Computed values

[r²SCAN+U shifted to the HSE06 gap] Co2IrO6 (P42/mnm): static refractive index n(0) = 3.83, clamped-ion dielectric permittivity ε(∞) = 14.7, real part of the complex refractive index at 589 nm = 4.69, long-wavelength Δn = 0.203, birefringence at 589 nm = 0.363, direct-transition absorption onset at α = 1 × 10⁴ cm⁻¹ = 1.27 eV
[r2SCAN meta-GGA] La2Ni3RuAs4 (P-4m2), 99Ru Mössbauer spectrum: isomer shift (IS) at the Ru site relative to Ru metal = -0.55 mm/s, electric quadrupole interaction parameter eQV_zz for ruthenium = -0.60 mm/s, electric field gradient Vzz at Ru = -7.77 ×10²¹ V/m², quadrupole asymmetry parameter for ruthenium = 0.00
[HSE06 hybrid DFT] TlUGeO5 (C2/c): maximum magnitude of the atomic-sphere moment μ(U) = 0.88 Bohr magnetons
[r2SCAN meta-GGA] Sc3MgO (Pmmm): single-crystal elastic constant C44 = 70.7 GPa, single-crystal elastic constant C55 = 21.1 GPa, single-crystal elastic constant C66 = 76.3 GPa
[r2SCAN meta-GGA] NiCuZn2 (Cmmm): hyperbolic window width = 0.00 eV, ⟨ε2^inter⟩ (800–2500 nm) = 22
[r²SCAN+U] SrY3Fe4O12 (Pm): electronic DOS at the Fermi energy = 0.14 per eV per atom
[r²SCAN+rVV10 shifted to the HSE06 gap] RbKAgBr3 (P21/m): n (λ = 589 nm, E at 33° to c) = 1.73, principal refractive index at 589 nm (21° from a) = 1.75, refractive index along the b axis at 589 nm = 1.75
[r2SCAN meta-GGA] FeCo2Pt6 (Fmmm): saturation magnetization = 0.84 T, Fermi-level spin polarization = -26 %
[r2SCAN meta-GGA] Fe2Ni5Rh (Pbam): average Bader volume per Fe atom = 10.1 Å3, average Bader volume per Ni atom = 11.1 Å3, average Bader volume per Rh atom = 15.0 Å3
[r2SCAN meta-GGA] ScMnP (Pnma): magnitude of e²qQ/h at the Mn site = 11.0 MHz, highest NQR transition frequency for Mn = 3.06 MHz, electric field gradient Vzz at P = 1.98 ×10²¹ V/m², quadrupole asymmetry parameter for phosphorus = 0.28
[r2SCAN meta-GGA] Zr4N (Pm-3m): intensity reflection coefficient at 450 nm = 52 %, intensity reflection coefficient at 550 nm = 54 %, intensity reflection coefficient at 633 nm = 55 %, intensity reflection coefficient at 650 nm = 56 %
[r2SCAN meta-GGA] Zn11AlSn (C2/m), 119Sn Mössbauer spectrum: Sn isomer shift relative to CaSnO3 or SnO2 = 3.36 mm/s, ΔEQ(Sn) = -0.02 mm/s
[r2SCAN meta-GGA] IrAu2Sn4 (C2/m): plasma frequency ωp = 4.99 eV, r.m.s. Fermi speed = 7.67 ×10⁵ m/s, product of resistivity and mean free path = 16.0 ×10⁻¹⁶ Ω m², minimum plasma frequency = 3.86 eV, maximum plasma frequency = 6.24 eV, best-axis ρλ = 11.0 ×10⁻¹⁶ Ω m²
[r²SCAN+U] Ba2CuFe2F14 (C2/c): average Bader volume per Ba atom = 24.0 Å3, average Bader volume per Cu atom = 7.2 Å3, average Bader volume per Fe atom = 6.8 Å3, average Bader volume per F atom = 14.1 Å3
[r²SCAN+rVV10] lizardite Mg3Si2O5(OH)4 (P63cm): nearest-neighbour H–O distance = 0.96 angstrom, nearest-neighbour Si–O distance = 1.59 angstrom, nearest-neighbour Mg–O distance = 2.01 angstrom
[r²SCAN+rVV10] arsenic (Cmce): formation energy = 0.00 eV per atom [observed: As (yellow): formation enthalpy = 14.6 kJ/mol (298 K)]
[r2SCAN meta-GGA] PdBi (P21/c): formation energy = -0.26 eV per atom
[HSE06 hybrid DFT] BiSbO3 (Pnnm): calculated direct gap Eg^dir = 3.80 eV, calculated SOC-corrected band gap = 3.48 eV, calculated lowest direct bandgap including spin-orbit interaction = 3.50 eV
[r2SCAN meta-GGA] Nb3Mn8Ga (R3m): ⟨q_Bader⟩(Nb) = 0.70 e, ⟨q_Bader⟩(Mn) = -0.24 e, ⟨q_Bader⟩(Ga) = -0.19 e
[r2SCAN meta-GGA] BaPdO(AsO4) (C2/c): nearest-neighbour As–O distance = 1.68 angstrom, nearest-neighbour Pd–O distance = 1.88 angstrom, nearest-neighbour Ba–O distance = 2.72 angstrom
[r²SCAN+rVV10] LaAuTeS (R-3m): nearest-neighbour Au–Te distance = 2.70 angstrom, nearest-neighbour La–S distance = 2.83 angstrom
[r²SCAN+rVV10] Y6BiAs2Se3 (C2/m): single-crystal elastic constant C46 = -11.3 GPa
[r2SCAN meta-GGA] Sr2BiF2 (I4/mmm): interband imaginary permittivity ε″ at 3 eV = 0.07, interband imaginary permittivity ε″ at 5 eV = 7.6
[r2SCAN meta-GGA] TiCr2Ni9 (P4/mmm): C_abs/V of a small sphere in water (400–700 nm) = 8.7 μm²/μm³, C_abs/V of a small sphere in water (700–1350 nm) = 3.3 μm²/μm³